Within r2SCAN, ZrSiSb [P4/nmm, #129] is found to have a formation energy per atom of -0.63 eV atom⁻¹.